Crystal; Symmetry; Theory; Ratio of O(p) PDOS to total DOS at EF [%]
tetragonal Ag2Ba3O6; I4/mmm, tetragonal; DFT (r2SCAN); 64